Computed values

| Crystal | Space group | System | Functional | Remark | E_f [eV] |
|---|---|---|---|---|---|
| trigonal InAl5N5As | P3m1, trigonal | neutral V_{Al} (site 4 of 5), 36-atom supercell, referenced to the pure elements | PBEsol | - | 3.71 |
| orthorhombic InGa7P8 | Amm2, orthorhombic | neutral V_{Ga} (site 3 of 4), 32-atom supercell, referenced to the pure elements | PBEsol | - | 4.23 |
| tetragonal Sr2SnGe2 | P4/mbm, tetragonal | neutral V_{Ge}, 30-atom supercell, referenced to the pure elements | PBEsol | - | 0.82 |
| In3GaAl2P6 | Cm | neutral P-on-Al antisite (site 2 of 2), 36-atom cell, from the pure elements | PBEsol | - | 2.84 |
| tetragonal MgPd2Zn | P4/mmm, tetragonal | neutral Pd_{Zn}, 32-atom supercell, referenced to the pure elements | PBEsol | - | 0.84 |
| triclinic Ga4Al2PAs5 | P1, triclinic | neutral H_{i}, 24-atom supercell, referenced to the pure elements | r2SCAN | - | 1.89 |
| monoclinic Mg3GeSi4N8 | C2, monoclinic | neutral V_{Si} (site 1 of 3), 32-atom supercell, referenced to the pure elements | WC | doubtful: it includes the strain energy of another functional's geometry | 5.22 |
| trigonal Ni3Au2CuSn6 | P-31m, trigonal | neutral Ni_{Au}, 36-atom supercell, referenced to the pure elements | r2SCAN+rVV10 | - | 0.01 |